Platinum substituting for gold in tetragonal La₂AuGe (space group P4/mmm, no. 123) (1 out of 8) was studied in r²SCAN-L, where its mean density of states in a window of roughly ±0.4 eV centred on EF equals 0.807 states/eV per atom. Within DFT-PBEsol, the (10-11) surface of AlB2-type VB2 (space group P6/mmm) (3.9 Å film) is found to have a surface energy γ of 2.79 J m⁻². A neutral phosphorus-on-arsenic antisite defect (site 2 of 3) in rhombohedral In₄Al₂P₃As₃ (space group R3, no. 146) (cell size N_atoms = 24) was studied in hybrid DFT (HSE06), where its calculated largest spacing between adjacent energy levels near the Fermi level equals 1.424 eV and its calculated energy gap between occupied and unoccupied states equals 1.424 eV. Within HSE12, the (101) face of tetragonal Al₈Si (space group I4/mmm, no. 139) (14.4 Å slab) is found to have a workfunction of 4.19 eV. The (010) face of orthorhombic MgRhSi₂ (space group Cmcm, no. 63) (13.4 Å slab) was studied in DFT-PBEsol, where its workfunction equals 3.76 eV. Within hybrid DFT (HSE06), zinc substituting for platinum in orthorhombic TaPt (space group Pmma, no. 51) (1 out of 16) (remark: doubtful: it includes the strain energy of another functional's geometry) is found to have a substitutional energy of 1.64 eV. CaPt2Ga2 (space group P4/nmm) was studied in DFT-PBEsol, where its enthalpy of formation equals -0.87 eV per atom. Silver substituting for indium in tetragonal Y₂ZrInC (space group P4/mmm, no. 123) (1 out of 6) was studied in DFT (r2SCAN), where its cell parameter a equals 4.887 Å, its lattice constant c equals 4.598 Å, its average of the 12 shortest interatomic distances from the doping site equals 3.377 Å and its volume change per atom equals -0.239 %. Within DFT (r2SCAN), tetragonal Ta₅Se₄ (space group I4/m, no. 87) is found to have a mean density of states in a window of roughly ±0.4 eV centred on EF of 0.476 states/eV per atom. Arsenic substituting for selenium (site 7 of 7) in rhombohedral Mg₃Zn₄Se₇ (space group R3m, no. 160) (1 out of 21) was studied in r²SCAN+D4, where its calculated largest spacing between adjacent energy levels near the Fermi level equals 1.256 eV and its calculated energy gap between occupied and unoccupied states equals 0.249 eV. A 2D form of rhombohedral BiScTe₃ (space group R3m, no. 160) (1L) was studied in r²SCAN+D3(BJ) (remark: doubtful), where its ionization potential (IP) equals 5.43 eV. Within HSE06+D3(BJ), iodine substituting for tellurium (next to 3 Sb) in trigonal BiSb₂Te₃ (space group P3̄m1, no. 164) (1 out of 18) (remark: doubtful: it includes the strain energy of another functional's geometry) is found to have a substitutional energy of 0.27 eV.